Task: estimate the HSEsol result for Al2In4NSb2As3 (space group #6).
Answer: energy of mixing from In4Al2NSb5 and In4Al2NAs5 in the Pm structure 20.07 meV/atom